When monoclinic Hf$_3$SSe$_3$Te$_2$ (space group Cm) (ε$_{biax}$ = -0.8% in the (100) plane) is calculated with rev-vdW-DF2, the average DOS within approximately ±0.2 eV of the Fermi level is 0.151 states/eV per atom, the elastic strain energy is 0.696 meV atom⁻¹ and the average in-plane stress (tensile positive) is -0.461 GPa.
When NaCl-type indium(III) phosphide is calculated with MS0, the average DOS within approximately ±0.2 eV of the Fermi level is 0.502 states/eV per atom and the avg. Fermi velocity v$_F$ is 7.278 10⁵ m/s.
When D019 WIr$_3$ (space group P6$_3$/mmc) is calculated with vdW-DF-cx, the average DOS within approximately ±0.2 eV of the Fermi level is 0.540 states/eV per atom.
We ran PBEsol on Hf2Ti4AgSb (space group Pm) and found that its average DOS within approximately ±0.2 eV of the Fermi level is 0.864 states/eV per atom.
When C40 WAl$_2$ is calculated with LAK, the average DOS within approximately ±0.2 eV of the Fermi level is 0.689 states/eV per atom.
We ran HSEsol on Mo4AlGeC2 (space group P-6m2) (-1.2% biaxial strain in the (10-10) plane) and found that its average DOS within approximately ±0.2 eV of the Fermi level is 0.423 states/eV per atom, its elastic strain energy is 5.111 meV atom⁻¹ and its average in-plane stress (tensile positive) is -5.492 GPa.
When orthorhombic W$_8$Al (space group Immm) is calculated with TM, the average DOS within approximately ±0.2 eV of the Fermi level is 0.579 states/eV per atom.
We ran r2SCAN on orthorhombic TaMoNiGa$_5$ (space group Pmm2) and found that its average DOS within approximately ±0.2 eV of the Fermi level is 0.459 states/eV per atom.
We ran HSEsol on cubic RhGe$_2$ (space group Fm$\bar{3}$m) and found that its average DOS within approximately ±0.2 eV of the Fermi level is 0.318 states/eV per atom and its avg. Fermi velocity v$_F$ is 9.322 10⁵ m/s.
We ran MS0 on hexagonal UPtIn (space group P$\bar{6}$2m) and found that its average DOS within approximately ±0.2 eV of the Fermi level is 1.131 states/eV per atom, its spin polarisation near the Fermi level is 58.95 % and its largest single-site spin moment (m$_{max}$) is 2.277 Bohr magnetons.
When cubic V$_6$GaRh (space group Pm$\bar{3}$) is calculated with LDA, the average DOS within approximately ±0.2 eV of the Fermi level is 1.171 states/eV per atom.
When cubic TiMnFe$_4$ (space group F$\bar{4}$3m) ([001]–[110] shear strain: +3.38%) is calculated with MS0 (remark: doubtful), the average DOS within approximately ±0.2 eV of the Fermi level is 0.533 states/eV per atom, the spin polarisation near the Fermi level is 10.20 % and the largest single-site spin moment (m$_{max}$) is 3.611 Bohr magnetons.
When Hf4WN4 (space group I4/m) is calculated with BEEF-vdW, the average DOS within approximately ±0.2 eV of the Fermi level is 0.182 states/eV per atom.
We ran LDA on tetragonal Zr$_2$InGe (space group P4/mmm) (at the lattice parameters of Ti$_2$InGe) and found that its average DOS within approximately ±0.2 eV of the Fermi level is 0.348 states/eV per atom and its avg. Fermi velocity v$_F$ is 6.345 10⁵ m/s.
When UNiSb2 (space group P4/nmm) is calculated with MS0 (remark: not the ground state), the average DOS within approximately ±0.2 eV of the Fermi level is 0.929 states/eV per atom, the spin polarisation near the Fermi level is 51.07 % and the largest single-site spin moment (m$_{max}$) is 1.968 Bohr magnetons.
We ran r2SCAN+rVV10 on orthorhombic MnBr$_2$Cl (space group Ama2) and found that its average DOS within approximately ±0.2 eV of the Fermi level is 0.633 states/eV per atom, its spin polarisation near the Fermi level is 100 % and its largest single-site spin moment (m$_{max}$) is 3.888 Bohr magnetons.
When trigonal Pt$_3$Co$_3$Ni$_4$ (space group P3m1) (at the lattice parameters of Fe$_3$Co$_3$Ni$_4$) is calculated with HSE06, the average DOS within approximately ±0.2 eV of the Fermi level is 0.380 states/eV per atom, the spin polarisation near the Fermi level is -40.92 % and the largest single-site spin moment (m$_{max}$) is 1.993 Bohr magnetons.
We ran LDA (VWN) on tetragonal Mg$_4$ZnGa (space group P4/mmm) (uniaxial strain ε = +3% along [100]) and found that its average DOS within approximately ±0.2 eV of the Fermi level is 0.381 states/eV per atom.
When rhombohedral WTi$_2$Si$_2$C$_5$ (space group R3m) (under an applied pressure of 10 GPa) is calculated with r2SCAN, the average DOS within approximately ±0.2 eV of the Fermi level is 0.317 states/eV per atom.
We ran PBEsol on rhombohedral WCr$_4$Mo$_2$ (space group R$\bar{3}$m) and found that its average DOS within approximately ±0.2 eV of the Fermi level is 0.684 states/eV per atom.
We ran PBEsol on Ba2IrZnO6 (space group Fm-3m) and found that its average DOS within approximately ±0.2 eV of the Fermi level is 0.395 states/eV per atom, its spin polarisation near the Fermi level is 34.38 %, its G$_H$ is 61.75 GPa, its Young's modulus (Voigt–Reuss–Hill average) is 161.8 GPa, its elastic stiffness constant C$_{11}$ is 201.9 GPa and its elastic stiffness constant C$_{12}$ is 111.8 GPa.
When rhombohedral CoPd$_3$ (space group R$\bar{3}$m) is calculated with r2SCAN, the average DOS within approximately ±0.2 eV of the Fermi level is 0.881 states/eV per atom, the avg. Fermi velocity v$_F$ is 4.087 10⁵ m/s, the spin polarisation near the Fermi level is -59.95 %, the largest single-site spin moment (m$_{max}$) is 2.241 Bohr magnetons and the orbital moment of the most magnetic element is 0.119 Bohr magnetons. In the lab, CoPd3 (phase not stated) shows an ordered moment of 2 μB (for Co, neutron diffraction).
We ran HSE06 on trigonal Ni$_3$CuAl$_2$ (space group P3m1) and found that its average DOS within approximately ±0.2 eV of the Fermi level is 0.404 states/eV per atom.
When cubic Zn$_4$N (space group Pm$\bar{3}$m) is calculated with PBEsol, the average DOS within approximately ±0.2 eV of the Fermi level is 0.329 states/eV per atom.